Simulation summary

Ge6Se5 in C2/m by MACE-MPA-0 (machine-learned potential) → lowest optical phonon at the zone centre (negative if imaginary) -38.06 cm⁻¹
SrAl₂HfO₆ in R32 by SevenNet-l3i5 (machine-learned potential) → lowest optical phonon at the zone centre (negative if imaginary) -230.9 cm⁻¹
Mg₄CdBeS₆ in P2/m by DFT-PBEsol → lowest optical phonon at the zone centre (negative if imaginary) -243.3 cm⁻¹, mean electronic relative permittivity 6.533, long-wavelength refractive index (mean over directions) 2.556
CsTcBr₆ in R3̄m by PET-MAD-S 1.6 (machine-learned potential) → lowest optical phonon at the zone centre (negative if imaginary) 13.11 cm⁻¹
MoO₃ (molybdenum trioxide) in P6/mmm by DFT-HSE06 → lowest optical phonon at the zone centre (negative if imaginary) -565.0 cm⁻¹
Fe₈CoNi in P3m1 by PET-OMat-S (machine-learned potential) → lowest optical phonon at the zone centre (negative if imaginary) 56.13 cm⁻¹
CsBe₄P₃ in P4/mmm by DFT-PBEsol → lowest optical phonon at the zone centre (negative if imaginary) 73.88 cm⁻¹
IrCo4Ni in P3m1 by MACE-MPA-0 (machine-learned potential) → lowest optical phonon at the zone centre (negative if imaginary) 64.48 cm⁻¹
α-sodium monouranate, +4.5% shear strain between [100] and [010] by DFT-PBEsol → lowest optical phonon at the zone centre (negative if imaginary) 55.63 cm⁻¹, mean electronic relative permittivity 3.837, long-wavelength refractive index (mean over directions) 1.959
MgFe₆As₄ in P6̄m2 by PET-OMat-S (machine-learned potential) → lowest optical phonon at the zone centre (negative if imaginary) 112.5 cm⁻¹
Na₂HCl in P4/mmm by DFT (LDA) → lowest optical phonon at the zone centre (negative if imaginary) -57.75 cm⁻¹
Pt₂Ni₃Ge₄ in P3m1 by MACE-MPA-0 (machine-learned potential) → lowest optical phonon at the zone centre (negative if imaginary) 47.86 cm⁻¹
Fe₂NiSn in P4/mmm, on the lattice of Ir2NiSn by MACE-MPA-0 (machine-learned potential) → lowest optical phonon at the zone centre (negative if imaginary) -25.37 cm⁻¹
Mg₅NiIn in P4/mmm by GAM → lowest optical phonon at the zone centre (negative if imaginary) 106.0 cm⁻¹
Ni₃PdPt₄Ga₄ in Cm by SevenNet-l3i5 (machine-learned potential) → lowest optical phonon at the zone centre (negative if imaginary) 25.03 cm⁻¹
Mn₅Co₆Al in Cmmm by SevenNet-l3i5 (machine-learned potential) → lowest optical phonon at the zone centre (negative if imaginary) 43.71 cm⁻¹
cubic perovskite sodium niobate, at 4 GPa by DFT-PBEsol → lowest optical phonon at the zone centre (negative if imaginary) -158.4 cm⁻¹
AlVO₄ (aluminum vanadate) in Cmcm by SevenNet-l3i5 (machine-learned potential) → lowest optical phonon at the zone centre (negative if imaginary) 169.3 cm⁻¹
Ti3GeSi5 in I4mm by SevenNet-l3i5 (machine-learned potential) → lowest optical phonon at the zone centre (negative if imaginary) 96.80 cm⁻¹
C₂H₃AuClN in P2₁/m by SevenNet-l3i5+D3(BJ) (machine-learned potential) → lowest optical phonon at the zone centre (negative if imaginary) 32.00 cm⁻¹
Zr₃TaMo₈ in R3m by SevenNet-0 (machine-learned potential) → lowest optical phonon at the zone centre (negative if imaginary) 65.71 cm⁻¹
CaGeAs2O8 in C2/m by DFT-PBEsol → lowest optical phonon at the zone centre (negative if imaginary) -31.00 cm⁻¹, mean electronic relative permittivity 3.523, long-wavelength refractive index (mean over directions) 1.877
Pb2MgSnS4 in R-3m by DFT-PBEsol → lowest optical phonon at the zone centre (negative if imaginary) 41.27 cm⁻¹
RuCo₂Ni₂Si₁₀ in R3m by SevenNet-l3i5 (machine-learned potential) → lowest optical phonon at the zone centre (negative if imaginary) 50.61 cm⁻¹
GaSbAl4N2P4 in Cm by PET-OMAD-S (machine-learned potential) → lowest optical phonon at the zone centre (negative if imaginary) 76.12 cm⁻¹
V₃Mo₂ in R3̄m by PET-OMat-S (machine-learned potential) → lowest optical phonon at the zone centre (negative if imaginary) 195.3 cm⁻¹
USi₃ (uranium trisilicide) in Pm3̄m, +1.5% biaxial strain in the (001) plane, other dimensions held by PET-OMat-S (machine-learned potential) → lowest optical phonon at the zone centre (negative if imaginary) 157.8 cm⁻¹
Mg₂SnO₄ (magnesium orthostannate) in I4̄2d by DFT-PBEsol → lowest optical phonon at the zone centre (negative if imaginary) 81.93 cm⁻¹, mean electronic relative permittivity 3.451, long-wavelength refractive index (mean over directions) 1.858, birefringence (extraordinary less ordinary index) -0.030
Co₃Ru₂Cu₂ in C2/m by MACE-MPA-0 (machine-learned potential) → lowest optical phonon at the zone centre (negative if imaginary) 92.27 cm⁻¹
MnFe2 in Cmcm by DFT-r2SCAN → lowest optical phonon at the zone centre (negative if imaginary) 166.6 cm⁻¹
SrPtGa2Si in I4mm by PET-MAD-S 1.6 (machine-learned potential) → lowest optical phonon at the zone centre (negative if imaginary) 103.9 cm⁻¹
La₈Sc₂Sb₂SeS₃ in C2/m by PET-OMat-S (machine-learned potential) → lowest optical phonon at the zone centre (negative if imaginary) -108.8 cm⁻¹